lithium bismuthate [R-3c] by GGA-PBEsol -> volumetric mass density 7.337 g/cm3, mean nearest-neighbour distance 1.948 Å, cell parameter a 5.395 Å, c-axis lattice parameter 14.22 Å, average distance from the Bi site to its 6 nearest neighbors 2.110 Å
In4C3 [R-3m] by GGA-PBEsol -> volumetric mass density 7.025 g/cm3, mean nearest-neighbour distance 2.224 Å, cell parameter a 3.730 Å, c-axis lattice parameter 29.16 Å, average distance from the In site to its first coordination shell 2.295 Å
BiCo6InN2 [P4/mmm] by GGA-PBEsol -> volumetric mass density 10.29 g/cm3, mean nearest-neighbour distance 2.075 Å, cell parameter a 3.834 Å, c-axis lattice parameter 7.743 Å, average distance from the Bi site to its 12 nearest neighbors 2.764 Å
InAg7O4 [P2/m] by GGA-PBE -> volumetric mass density 6.738 g/cm3, mean nearest-neighbour distance 2.113 Å, cell parameter a 4.921 Å, b-axis length 6.416 Å, c-axis lattice parameter 7.357 Å, β (conventional cell) 97.74 degrees
ZrSi3C4 [P3m1] by GGA-PBEsol -> volumetric mass density 3.958 g/cm3, mean nearest-neighbour distance 1.924 Å, cell parameter a 3.190 Å, c-axis lattice parameter 10.64 Å, average distance from the Zr site to its 4 nearest neighbors 2.120 Å
rock-salt stannous telluride [Fm-3m] by GGA-PBEsol -> volumetric mass density 6.572 g/cm3, mean nearest-neighbour distance 3.145 Å, cell parameter a 6.291 Å, average distance from the Te site to its 6 nearest neighbors 3.145 Å [experiment: density = 6.45 g/cm³ (298 K), a = 6.298 Å (cubic)]
Zr2FeNi3 [R-3m] by GGA-PBEsol -> volumetric mass density 8.505 g/cm3, mean nearest-neighbour distance 2.561 Å, cell parameter a 4.842 Å, c-axis lattice parameter 11.95 Å, average distance from the Ni site to its 12 nearest neighbors 2.638 Å
Zn2Cd2Se3Te [Pmm2] by GGA-PBE -> volumetric mass density 5.332 g/cm3, mean nearest-neighbour distance 2.570 Å, cell parameter a 4.270 Å, b-axis length 8.593 Å, c-axis lattice parameter 6.112 Å, average distance from the Zn site to its 4 nearest neighbors 2.555 Å
SnVGe2 [Pmm2] by GGA-PBEsol -> volumetric mass density 5.840 g/cm3, mean nearest-neighbour distance 2.560 Å, cell parameter a 2.825 Å, b-axis length 4.605 Å, c-axis lattice parameter 6.882 Å, average distance from the V site to its 4 nearest neighbors 2.572 Å
tetragonal SrSnO3 [I4/mcm] by GGA-PBEsol -> volumetric mass density 6.367 g/cm3, mean nearest-neighbour distance 2.162 Å, cell parameter a 5.670 Å, c-axis lattice parameter 8.254 Å, average distance from the Sn site to its 6 nearest neighbors 2.059 Å [experiment: SrSnO3 (perovskite, Pnma): density = 6.434 g/cm³ (from unit-cell volume)]
Cs2HfVBr6 [P-3m1] by GGA-PBEsol -> volumetric mass density 5.393 g/cm3, mean nearest-neighbour distance 2.838 Å, cell parameter a 7.768 Å, c-axis lattice parameter 5.743 Å, average distance from the V site to its 8 nearest neighbors 2.691 Å
cubic double perovskite La2MnCoO6 [Fm-3m] by GGA-PBE -> volumetric mass density 6.952 g/cm3, mean nearest-neighbour distance 2.078 Å, cell parameter a 7.753 Å, average distance from the Co site to its 6 nearest neighbors 1.973 Å